Relaxed structures from a DFT study of F on N's site at the perfect basal screw dislocation in GaN (P63mc)

They can include metastable forms and reference structures, such as a clean host or a free molecule. Learned potentials proposed many of the starting structures, and made any amorphous part.

The defect in the perfect supercell (FGa288N287, charge +1, net moment 1 μB), relaxed in r2SCAN:
576
Lattice="16.5425 -15.5511 0 16.5425 15.5511 0 0 0 12.7345" pbc="T T T"
N 14.705 -11.002 0
N 20.218 -11.002 0
Ga 12.861 -10.362 0
Ga 18.381 -10.361 0
N 12.868 -8.415 0
N 18.379 -8.416 0.001
N 23.892 -8.417 0
Ga 9.194 -7.781 0
Ga 14.705 -7.772 0
Ga 20.218 -7.772 0
N 9.195 -5.827 0
N 14.706 -5.823 0.001
N 20.217 -5.823 0
N 25.729 -5.827 0
Ga 7.36 -5.193 -0.001
Ga 12.869 -5.184 0
Ga 18.38 -5.181 0
Ga 23.891 -5.187 0
N 7.356 -3.237 0
N 12.868 -3.233 0
N 18.38 -3.231 0
N 23.892 -3.234 0
N 29.405 -3.237 0
Ga 9.197 -2.598 0
Ga 14.706 -2.592 0
Ga 20.217 -2.593 0
Ga 25.727 -2.598 0
N 3.688 -0.651 0.002
N 9.193 -0.644 0.001
N 14.706 -0.64 0
N 20.218 -0.64 0
N 25.731 -0.644 0
Ga 7.363 -0.004 0.001
Ga 12.869 -0.003 0
Ga 18.38 -0.002 0
Ga 23.89 -0.004 0
N 7.352 1.948 -0.001
N 23.896 1.948 0
N 29.41 1.947 0
N 12.866 1.95 0
N 18.381 1.952 0
Ga 3.7 2.613 0
Ga 9.195 2.588 -0.001
Ga 14.704 2.587 0
Ga 20.219 2.587 0
Ga 25.73 2.588 0
N 9.188 4.54 0
N 14.703 4.543 0.001
N 20.22 4.543 0
N 25.736 4.54 0
Ga 7.353 5.183 -0.001
Ga 12.863 5.175 0
Ga 18.381 5.177 0
Ga 23.896 5.177 0
N 12.861 7.13 0
N 18.382 7.138 0
N 23.899 7.131 0
Ga 9.187 7.771 0
Ga 20.227 7.757 -0.001
N 15.619 -13.596 1.592
Ga 17.461 -12.96 1.592
N 11.95 -11.009 1.592
N 17.461 -11.021 1.592
Ga 15.623 -10.361 1.592
Ga 21.143 -10.358 1.592
N 10.112 -8.418 1.592
N 15.625 -8.416 1.592
N 21.136 -8.413 1.592
Ga 11.948 -7.775 1.592
Ga 17.462 -7.769 1.592
Ga 22.976 -7.775 1.592
N 6.439 -5.829 1.592
N 11.95 -5.824 1.592
N 17.462 -5.822 1.592
N 22.973 -5.824 1.592
Ga 10.114 -5.188 1.592
Ga 15.624 -5.181 1.592
Ga 21.136 -5.184 1.592
Ga 26.644 -5.191 1.592
N 4.598 -3.238 1.592
N 10.112 -3.235 1.592
N 15.624 -3.231 1.592
N 21.136 -3.232 1.592
N 26.649 -3.236 1.592
Ga 6.446 -2.6 1.592
Ga 11.951 -2.595 1.592
Ga 17.462 -2.591 1.592
Ga 22.972 -2.595 1.592
Ga 28.48 -2.602 1.592
F 0.922 -0.652 1.593
N 6.433 -0.645 1.592
N 11.95 -0.642 1.592
N 17.462 -0.639 1.592
N 22.975 -0.642 1.592
N 28.489 -0.644 1.592
Ga 4.614 0.01 1.592
Ga 10.115 -0.004 1.592
Ga 15.624 -0.002 1.592
Ga 21.136 -0.003 1.592
Ga 26.64 -0.004 1.592
Ga 31.936 0.071 1.592
N 10.109 1.948 1.592
N 26.653 1.948 1.592
N 4.596 1.954 1.592
N 15.624 1.952 1.592
N 21.138 1.951 1.592
Ga 6.446 2.594 1.592
Ga 11.948 2.587 1.592
Ga 17.462 2.588 1.592
Ga 22.976 2.586 1.592
Ga 28.484 2.593 1.592
N 6.432 4.543 1.592
N 11.944 4.54 1.592
N 17.461 4.545 1.592
N 22.979 4.54 1.592
Ga 10.107 5.179 1.592
Ga 15.623 5.177 1.592
Ga 21.141 5.174 1.592
Ga 26.651 5.181 1.592
N 10.105 7.132 1.592
N 15.623 7.138 1.592
N 21.143 7.13 1.592
Ga 11.942 7.766 1.592
Ga 17.461 7.763 1.592
Ga 22.983 7.766 1.592
N 11.943 9.722 1.592
N 17.461 9.743 1.592
Ga 15.594 10.317 1.592
Ga 21.148 10.351 1.592
N 15.606 12.309 1.592
Ga 17.461 12.665 1.592
N 18.383 -13.596 3.186
Ga 14.691 -12.938 3.203
N 14.705 -11.002 3.185
N 20.218 -11.002 3.184
Ga 12.861 -10.362 3.184
Ga 18.381 -10.361 3.184
N 12.868 -8.415 3.184
N 18.379 -8.416 3.183
N 23.892 -8.417 3.184
Ga 9.194 -7.781 3.184
Ga 14.705 -7.772 3.184
Ga 20.218 -7.772 3.184
N 9.195 -5.827 3.184
N 14.706 -5.823 3.183
N 20.217 -5.823 3.184
N 25.729 -5.827 3.184
Ga 7.36 -5.193 3.184
Ga 12.869 -5.184 3.184
Ga 18.38 -5.181 3.184
Ga 23.891 -5.187 3.184
N 7.355 -3.237 3.183
N 12.868 -3.233 3.184
N 18.38 -3.231 3.184
N 23.892 -3.234 3.184
N 29.405 -3.237 3.184
Ga 3.696 -2.613 3.185
Ga 9.197 -2.598 3.184
Ga 14.706 -2.592 3.184
Ga 20.217 -2.593 3.184
Ga 25.727 -2.598 3.184
N 3.689 -0.652 3.182
N 31.241 -0.652 3.195
N 9.193 -0.644 3.183
N 14.706 -0.64 3.184
N 20.218 -0.64 3.184
N 25.731 -0.644 3.185
Ga 7.363 -0.004 3.183
Ga 12.869 -0.003 3.184
Ga 18.38 -0.002 3.184
Ga 23.89 -0.004 3.184
Ga 29.368 -0.002 3.2
N 7.352 1.948 3.184
N 23.896 1.948 3.184
N 29.41 1.947 3.184
N 12.866 1.95 3.184
N 18.381 1.952 3.183
Ga 3.7 2.613 3.184
Ga 9.195 2.588 3.184
Ga 14.704 2.587 3.184
Ga 20.219 2.587 3.184
Ga 25.73 2.588 3.184
N 9.188 4.54 3.184
N 14.703 4.543 3.183
N 20.22 4.543 3.184
N 25.736 4.54 3.184
Ga 7.353 5.183 3.185
Ga 12.863 5.175 3.184
Ga 18.381 5.177 3.184
Ga 23.896 5.177 3.184
N 12.861 7.13 3.184
N 18.382 7.138 3.184
N 23.899 7.131 3.184
Ga 9.187 7.771 3.184
Ga 14.698 7.758 3.188
Ga 20.227 7.757 3.185
N 14.696 9.718 3.19
N 20.229 9.718 3.186
Ga 18.396 10.316 3.207
Ga 12.853 10.355 3.186
N 18.39 12.308 3.198
Ga 14.691 12.938 3.197
Ga 1.952 0.07 3.375
N 15.623 -13.598 4.776
Ga 17.45 -12.938 4.793
N 11.95 -11.01 4.775
N 17.461 -11.002 4.776
Ga 15.621 -10.356 4.779
Ga 21.14 -10.362 4.779
N 10.113 -8.419 4.776
N 15.624 -8.412 4.776
N 21.135 -8.415 4.776
Ga 11.949 -7.776 4.776
Ga 17.462 -7.771 4.776
Ga 22.975 -7.776 4.776
N 6.439 -5.829 4.776
N 11.951 -5.825 4.776
N 17.462 -5.822 4.775
N 22.973 -5.825 4.776
Ga 10.114 -5.188 4.776
Ga 15.624 -5.182 4.776
Ga 21.136 -5.184 4.776
Ga 26.644 -5.192 4.777
N 4.599 -3.238 4.777
N 10.112 -3.235 4.775
N 15.624 -3.231 4.775
N 21.136 -3.232 4.775
N 26.647 -3.237 4.776
Ga 6.445 -2.604 4.777
Ga 11.951 -2.595 4.776
Ga 17.462 -2.592 4.775
Ga 22.973 -2.595 4.776
Ga 28.48 -2.604 4.78
N 0.911 -0.652 4.781
N 6.445 -0.649 4.776
N 11.949 -0.642 4.775
N 17.462 -0.639 4.775
N 22.975 -0.642 4.776
N 28.482 -0.649 4.784
Ga 4.631 -0.002 4.797
Ga 10.114 -0.004 4.776
Ga 15.624 -0.002 4.775
Ga 21.136 -0.003 4.776
Ga 26.639 -0.005 4.78
Ga 32.156 0.01 4.787
N 4.595 1.946 4.774
N 10.109 1.948 4.776
N 26.652 1.948 4.776
N 15.623 1.952 4.775
N 21.138 1.95 4.775
Ga 6.441 2.592 4.777
Ga 11.948 2.587 4.776
Ga 17.462 2.587 4.775
Ga 22.975 2.586 4.776
Ga 28.483 2.592 4.78
N 6.431 4.541 4.776
N 11.945 4.54 4.776
N 17.462 4.543 4.775
N 22.978 4.54 4.776
Ga 10.108 5.178 4.776
Ga 15.622 5.173 4.777
Ga 21.14 5.175 4.777
Ga 26.651 5.181 4.776
N 10.105 7.132 4.776
N 15.621 7.13 4.777
N 21.142 7.13 4.777
Ga 11.942 7.766 4.777
Ga 17.459 7.757 4.781
Ga 22.982 7.766 4.776
N 11.942 9.722 4.777
N 17.458 9.718 4.783
Ga 15.618 10.35 4.781
Ga 21.148 10.354 4.782
N 15.622 12.313 4.776
Ga 17.454 12.937 4.789
N 18.38 -13.605 6.366
Ga 14.697 -12.955 6.374
N 14.705 -11.008 6.368
N 20.217 -11.009 6.367
Ga 12.865 -10.366 6.368
Ga 18.383 -10.36 6.37
N 12.868 -8.416 6.367
N 18.38 -8.414 6.367
N 23.891 -8.418 6.367
Ga 9.194 -7.781 6.368
Ga 14.704 -7.772 6.368
Ga 20.218 -7.772 6.368
N 9.195 -5.828 6.368
N 14.706 -5.822 6.367
N 20.217 -5.823 6.367
N 25.729 -5.828 6.368
Ga 7.36 -5.193 6.369
Ga 12.869 -5.184 6.367
Ga 18.38 -5.182 6.367
Ga 23.89 -5.187 6.368
N 7.356 -3.238 6.368
N 12.868 -3.233 6.367
N 18.38 -3.231 6.367
N 23.892 -3.235 6.368
N 29.407 -3.238 6.368
Ga 3.682 -2.604 6.37
Ga 9.197 -2.598 6.368
Ga 14.706 -2.593 6.367
Ga 20.217 -2.593 6.367
Ga 25.727 -2.598 6.369
N 3.676 -0.645 6.366
N 9.195 -0.645 6.368
N 14.706 -0.641 6.367
N 20.218 -0.641 6.367
N 25.729 -0.645 6.37
N 31.246 -0.646 6.365
Ga 1.843 -0.002 6.397
Ga 7.365 -0.005 6.371
Ga 12.869 -0.004 6.367
Ga 18.38 -0.003 6.367
Ga 23.89 -0.004 6.368
Ga 29.401 -0.003 6.372
N 7.352 1.947 6.368
N 12.866 1.949 6.367
N 23.895 1.948 6.367
N 29.409 1.948 6.367
N 18.381 1.951 6.367
Ga 3.679 2.595 6.369
Ga 9.193 2.588 6.368
Ga 14.704 2.586 6.368
Ga 20.219 2.586 6.367
Ga 25.73 2.588 6.368
N 9.188 4.54 6.367
N 14.703 4.54 6.368
N 20.22 4.54 6.368
N 25.735 4.54 6.367
Ga 7.353 5.182 6.368
Ga 12.864 5.176 6.368
Ga 18.382 5.174 6.369
Ga 23.896 5.177 6.368
N 12.863 7.131 6.368
N 18.383 7.13 6.369
N 23.899 7.131 6.368
Ga 9.187 7.77 6.368
Ga 14.7 7.764 6.369
Ga 20.222 7.764 6.369
N 14.701 9.721 6.369
N 20.221 9.721 6.368
Ga 12.86 10.357 6.369
Ga 18.385 10.352 6.373
N 18.383 12.312 6.367
Ga 14.696 12.949 6.372
N 15.624 -13.603 7.959
Ga 17.458 -12.954 7.959
N 11.949 -11.01 7.959
N 17.462 -11.008 7.959
Ga 15.623 -10.362 7.959
Ga 21.14 -10.366 7.959
N 10.113 -8.419 7.959
N 15.624 -8.415 7.959
N 21.135 -8.417 7.959
Ga 11.949 -7.777 7.959
Ga 17.461 -7.771 7.959
Ga 22.974 -7.777 7.959
N 6.437 -5.829 7.959
N 11.951 -5.825 7.959
N 17.462 -5.822 7.959
N 22.973 -5.826 7.959
Ga 10.114 -5.189 7.959
Ga 15.624 -5.182 7.959
Ga 21.136 -5.184 7.959
Ga 26.646 -5.191 7.959
N 4.598 -3.238 7.959
N 10.113 -3.236 7.959
N 15.624 -3.231 7.959
N 21.136 -3.232 7.959
N 26.649 -3.237 7.959
Ga 6.441 -2.601 7.959
Ga 11.951 -2.595 7.959
Ga 17.462 -2.592 7.959
Ga 22.972 -2.595 7.959
Ga 28.483 -2.6 7.959
N 0.91 -0.653 7.959
N 6.436 -0.646 7.959
N 11.951 -0.643 7.959
N 17.462 -0.64 7.959
N 22.973 -0.643 7.959
N 28.488 -0.646 7.959
Ga 4.606 -0.004 7.959
Ga 10.116 -0.004 7.959
Ga 15.624 -0.003 7.959
Ga 21.135 -0.004 7.959
Ga 26.646 -0.005 7.959
Ga 32.156 -0.002 7.959
N 4.594 1.947 7.959
N 10.109 1.948 7.959
N 21.138 1.949 7.959
N 26.652 1.947 7.959
N 15.623 1.95 7.959
Ga 6.437 2.59 7.959
Ga 11.948 2.587 7.959
Ga 17.461 2.586 7.959
Ga 22.975 2.587 7.959
Ga 28.485 2.59 7.959
N 6.431 4.54 7.959
N 11.945 4.54 7.959
N 17.461 4.54 7.959
N 22.978 4.54 7.959
Ga 10.108 5.178 7.959
Ga 15.623 5.175 7.959
Ga 21.14 5.176 7.959
Ga 26.652 5.181 7.959
N 10.106 7.131 7.959
N 15.623 7.131 7.959
N 21.141 7.131 7.959
Ga 11.943 7.767 7.959
Ga 17.461 7.763 7.959
Ga 22.98 7.767 7.959
N 11.943 9.722 7.959
N 17.46 9.721 7.959
Ga 15.62 10.354 7.959
Ga 21.145 10.356 7.959
N 15.622 12.312 7.959
Ga 17.458 12.941 7.959
Ga 14.697 -12.955 9.544
Ga 18.383 -10.36 9.548
Ga 14.704 -7.772 9.55
Ga 7.36 -5.193 9.549
N 7.356 -3.238 9.55
Ga 3.682 -2.604 9.548
Ga 25.727 -2.598 9.55
N 25.729 -0.645 9.549
Ga 1.843 -0.002 9.521
Ga 7.365 -0.005 9.547
Ga 29.401 -0.003 9.547
Ga 3.679 2.595 9.549
Ga 18.382 5.174 9.55
N 18.383 7.13 9.549
Ga 14.7 7.764 9.549
Ga 20.222 7.764 9.55
Ga 12.86 10.357 9.55
Ga 18.385 10.352 9.545
Ga 14.696 12.949 9.546
N 18.38 -13.605 9.552
N 14.705 -11.008 9.551
N 20.217 -11.009 9.551
Ga 12.865 -10.366 9.55
N 12.868 -8.416 9.551
N 18.38 -8.414 9.551
N 23.891 -8.418 9.551
Ga 9.194 -7.781 9.551
Ga 20.218 -7.772 9.55
N 9.195 -5.828 9.551
N 14.706 -5.822 9.551
N 20.217 -5.823 9.551
N 25.729 -5.828 9.55
Ga 12.869 -5.184 9.551
Ga 18.38 -5.182 9.551
Ga 23.89 -5.187 9.551
N 12.868 -3.233 9.551
N 18.38 -3.231 9.551
N 23.892 -3.235 9.551
N 29.407 -3.238 9.551
Ga 9.197 -2.598 9.55
Ga 14.706 -2.593 9.551
Ga 20.217 -2.593 9.551
N 3.676 -0.645 9.552
N 9.195 -0.645 9.55
N 14.706 -0.641 9.551
N 20.218 -0.641 9.551
N 31.246 -0.646 9.554
Ga 12.869 -0.004 9.551
Ga 18.38 -0.003 9.551
Ga 23.89 -0.004 9.55
N 7.352 1.947 9.55
N 12.866 1.949 9.551
N 23.895 1.948 9.551
N 29.409 1.948 9.551
N 18.381 1.951 9.551
Ga 9.194 2.588 9.55
Ga 14.704 2.586 9.55
Ga 20.219 2.586 9.551
Ga 25.73 2.588 9.55
N 9.188 4.54 9.551
N 14.703 4.54 9.55
N 20.22 4.54 9.551
N 25.735 4.54 9.551
Ga 7.353 5.182 9.55
Ga 12.864 5.176 9.551
Ga 23.896 5.177 9.551
N 12.863 7.131 9.551
N 23.899 7.131 9.55
Ga 9.187 7.77 9.55
N 14.701 9.721 9.55
N 20.221 9.721 9.55
N 18.383 12.312 9.551
N 15.623 -13.598 11.142
Ga 17.45 -12.938 11.125
N 11.95 -11.01 11.143
N 17.461 -11.002 11.142
Ga 15.621 -10.356 11.139
Ga 21.14 -10.362 11.139
N 10.113 -8.419 11.143
N 15.624 -8.412 11.142
N 21.135 -8.415 11.142
Ga 11.949 -7.776 11.142
Ga 17.462 -7.771 11.142
Ga 22.975 -7.776 11.142
N 6.439 -5.829 11.142
N 11.951 -5.825 11.143
N 17.462 -5.822 11.143
N 22.973 -5.825 11.143
Ga 10.114 -5.188 11.143
Ga 15.624 -5.182 11.143
Ga 21.136 -5.184 11.143
Ga 26.644 -5.192 11.142
N 4.599 -3.238 11.141
N 10.112 -3.235 11.143
N 15.624 -3.231 11.143
N 21.136 -3.232 11.143
N 26.647 -3.237 11.142
Ga 6.445 -2.604 11.141
Ga 11.951 -2.595 11.143
Ga 17.462 -2.592 11.143
Ga 22.973 -2.595 11.143
Ga 28.48 -2.604 11.138
N 0.911 -0.652 11.138
N 6.445 -0.649 11.142
N 11.949 -0.642 11.143
N 17.462 -0.639 11.143
N 22.975 -0.642 11.143
N 28.482 -0.649 11.135
Ga 4.631 -0.002 11.121
Ga 10.114 -0.004 11.143
Ga 15.624 -0.002 11.143
Ga 21.136 -0.003 11.143
Ga 26.639 -0.005 11.139
Ga 32.156 0.01 11.131
N 4.595 1.947 11.143
N 10.109 1.948 11.142
N 26.652 1.948 11.143
N 15.623 1.952 11.143
N 21.138 1.95 11.143
Ga 6.442 2.592 11.141
Ga 11.948 2.587 11.142
Ga 17.462 2.587 11.143
Ga 22.975 2.586 11.143
Ga 28.483 2.592 11.139
N 6.431 4.541 11.143
N 11.945 4.54 11.142
N 17.462 4.543 11.143
N 22.978 4.54 11.143
Ga 10.108 5.178 11.142
Ga 15.622 5.173 11.142
Ga 21.14 5.175 11.141
Ga 26.651 5.181 11.142
N 10.105 7.132 11.143
N 15.621 7.13 11.141
N 21.142 7.13 11.141
Ga 11.942 7.766 11.141
Ga 17.459 7.757 11.137
Ga 22.982 7.766 11.142
N 11.942 9.722 11.141
N 17.458 9.718 11.135
Ga 15.618 10.35 11.138
Ga 21.148 10.354 11.137
N 15.623 12.313 11.143
Ga 17.454 12.937 11.129
Ga 1.952 0.07 12.543
N 18.383 -13.596 12.731
Ga 14.691 -12.938 12.716
Ga 3.696 -2.613 12.733
N 31.241 -0.652 12.724
Ga 29.368 -0.002 12.719
Ga 14.698 7.758 12.73
N 14.696 9.718 12.728
N 20.229 9.718 12.733
Ga 18.396 10.316 12.712
Ga 12.853 10.355 12.732
N 18.39 12.309 12.721
Ga 14.691 12.938 12.721
